Calculated properties

With DFT-r2SCAN, we obtain for hexagonal MgCdZnTe₃ in P6₃mc a formation energy from the elements of -0.71 eV atom⁻¹.

With DFT-r2SCAN, we obtain for SrY2F8 in P4/mmm a formation energy from the elements of -4.37 eV atom⁻¹.

With DFT-PBEsol, we obtain for monoclinic C₄H₇I₂NS₂ in Cc a formation energy from the elements of -0.16 eV atom⁻¹.

With r2SCAN+SOC, we obtain for InGa6Sb7 in R3 (remark: doubtful: it includes the strain energy of another functional's geometry) a formation energy from the elements of -0.23 eV atom⁻¹.

Calculations on orthorhombic Ti₃Ni₅ in Cmmm with MACE-MPA-0 (machine-learned potential) (remark: doubtful: it relaxed to a cell whose proportions differ from the given one's by over 8%) yield a formation energy from the elements of -0.38 eV atom⁻¹.

Calculations on monoclinic ordered RhI₂.₅Br₀.₅ in Cm with optPBE-vdW yield a formation energy from the elements of -0.63 eV atom⁻¹.

With DFT-HSE06, we obtain for tetragonal Cs₂InI₅ in P4/mmm a formation energy from the elements of -1.24 eV atom⁻¹.

Calculations on tetragonal SrMg₂Hg₂ in I4/mmm with PET-OMat-S (machine-learned potential) yield a formation energy from the elements of -0.38 eV atom⁻¹.

With DFT-PBEsol, we obtain for trigonal NaSrSbCl₆ in P312 a formation energy from the elements of -1.63 eV atom⁻¹.

Calculations on Ti2PdNiSi4 in Pm with PET-OMat-S (machine-learned potential) yield a formation energy from the elements of -0.46 eV atom⁻¹.

Calculations on orthorhombic Co₂Ni₂SnGe in Pmc2₁ with PET-OMat-S (machine-learned potential) yield a formation energy from the elements of -0.09 eV atom⁻¹.

Calculations on Rb4AgH5 in R-3m with PBEsol+D3 (remark: doubtful: it includes the strain energy of another functional's geometry) yield a formation energy from the elements of -0.07 eV atom⁻¹.